compound  symmetry  case  method  hole mass (harmonic mean over directions) [m_e]
ordered Sn₀.₅Ge₀.₅Se  P2₁/m  freestanding sheet, 3 layers thick  DFT-LDA  0.243